DFT results

CuAlF6 (copper aluminum fluoride) [No. 147] (ε_biax = -2.4% in the (0001) plane) was studied in DFT-PBEsol (remark: doubtful), where its lattice constant a equals 4.777 Å, its lattice constant c equals 13.06 Å, its density equals 3.949 g/cm³, its mean distance to the nearest neighbour equals 1.847 Å, its shortest distance from Cu to its first shell of neighbours equals 1.890 Å and its longest distance from Cu to its first shell of neighbours equals 1.907 Å.